Computed values

Calculations on triclinic Bi3K4SbO12 (P-1, #2) with r²SCAN yield a formation energy from the elements of -1.41 eV atom⁻¹.
With r²SCAN, we obtain for orthorhombic Au4Cu5Si (Cmmm, #65) a shear modulus of 28 GPa and a Young's modulus E of 79 GPa.